First-principles data

We ran DFT-r2SCAN on an AlCY(130) slab in Cmcm and found that its work function is 2.83 eV.
We ran DFT-PBEsol on a mercury pyroantimonate pyrochlore(211) slab and found that its work function is 6.58 eV.
When an AlCo2Ge(110) slab in Fm-3m is calculated with DFT-r2SCAN, the work function is 4.67 eV.
We ran DFT-r2SCAN on a C2Ta2Zr(001) slab in Immm and found that its work function is 2.57 eV.
When a CuIr2La3(102) slab in Pnma is calculated with DFT-r2SCAN, the work function is 2.69 eV.
When a Ge2Ti3(221) slab in P4/mbm is calculated with DFT-r2SCAN, the work function is 4.21 eV.
When a Sc5Se2(310) slab in C2/c is calculated with DFT-r2SCAN, the work function is 3.12 eV.
When a RuSc5(001) slab in C2/m is calculated with r²SCAN+rVV10, the work function is 3.31 eV.
We ran DFT-r2SCAN on a HfRe2(10-11) slab in P63/mmc and found that its work function is 3.65 eV.